The reaction PH2C(CH3)3(g) → PHC(CH3)3* + H* (dissociative adsorption) at the two atoms of one dimer (bare As and bare As) on adsorbate-free AlAs(001)-c(4×4)β (mid-block dimer, 1.28 nm² cell) was studied in r2SCAN+rVV10, where its P-As distance at the transition state (a bond that the reaction forms) equals 2.53 Å, its H-As distance at the transition state (a bond that the reaction forms) equals 1.65 Å, its P-H distance at the transition state (a bond that the reaction breaks) equals 1.93 Å and its lower bound on the transition state's imaginary frequency equals 520 cm-1.